Calculated properties

Formula, Theory, Remark, Electron barrier [eV], Hole barrier [eV]
"titanium monosilicide/silicon(001) interface, with segregated Zn", r2SCAN with HSE06 band edges, this method failed its lab check, 0.50, 0.61